Simulation summary

[r2SCAN+rVV10] CO2 adsorbed on a free monolayer of WS2, coverage 0.72 per nm², intact: minimum nonbonded C(ads)···S(surf) distance = 3.42 Å, largest change in C-O bond length on adsorption = 0.001 Å